r²SCAN+rVV10 gives GdAgHg7Cd3Te4Se8 in P1 a volume of 31.0 Å³/atom.
r²SCANh gives SrMg15As8N24 in P1 (no spin) a density of 3.95 g/cm³.
HSE06 predicts that AgAu3Sc4O8 in P6_3/mmc has a volume of 13.8 Å³/atom.
r²SCAN+rVV10 gives In2V3Cl8 in P63mc a density of 3.25 g/cm³, an energy above competing phases of 50 meV/atom and a cohesive energy of 3.84 eV/atom.
r²SCAN+rVV10 predicts that ordered CoSb1.5As0.5 in P2_1 has a density of 8.28 g/cm³, an energy above competing phases of 33 meV/atom, a cohesive energy of 3.73 eV/atom and a states at Fermi level of 0.03 per eV per atom.
r2SCAN predicts that Al12O17 in R3m has a density of 3.18 g/cm³, an energy above competing phases of 125 meV/atom and a cohesive energy of 6.26 eV/atom.
r2SCAN gives the (0001) surface of Zn8Ti6V6N9 in P-3 a work function of 4.33 eV.
r²SCAN with the RPA's correction predicts that a neutral O vacancy in ZrGeO4 in I41/a has an energy of a vacancy of O with the RPA's correction of 4.52 eV.
HSE06 gives BaCuAl3N4 in P-1 an energy of formation of -0.96 eV/atom.
r2SCAN gives Cu2AgZn3 in Immm a density of 8.84 g/cm³, a cohesive energy of 2.56 eV/atom and a states at Fermi level of 0.237 per eV per atom.
r²SCAN+rVV10 predicts that Au2SiS3 in Cc has a net moment of 0.00 μB/atom.
r2SCAN gives the (110) surface plane of La3AlO6 in Cmc2_1 a semilocal ionisation energy of 5.00 eV and a semilocal electron affinity of 0.28 eV.
r²SCAN+rVV10 predicts that Sc4C3 in Cmmm has a volume of 14.9 Å³/atom.
r2SCAN gives Cs2TiO3 in Cmcm a net moment of 0.00 μB/atom.
r2SCAN predicts that the (0001) surface plane of Nb3C2S2 in P-3m1 has a surface energy of 0.06 J/m2.
PBEsol gives Zr4Si5Se3 in P4mm a shear modulus of 67 GPa and a Young's modulus of 170 GPa.